First-principles data

r2SCAN ΔSCF on r2SCAN+rVV10 geometries gives a surface Ir atom (bonded to 9 Ir, and to C of the adsorbate; 0.1 Å above the adsorbate-free surface's top heavy atom) beside the adsorbed product of the step Ru(EtCp)2 → Ru(EtCp)* + EtCp* on pristine iridium (111) substrate (coverage = 0.98/nm2) (remark: its lab check passed, but had no case like this; the product may have lower forms) a core-level Ir 4f7/2 binding energy (from the Fermi level, calibrated to one measured line) of 60.49 eV, a core-level Ir 4f7/2 binding-energy shift (relative to the substrate's own line) of -0.32 eV, an initial-state part of the Ir 4f7/2 shift (relative to the substrate's own line) of -0.44 eV and a final-state (screening) part of the Ir 4f7/2 shift (relative to the substrate's own line) of 0.12 eV.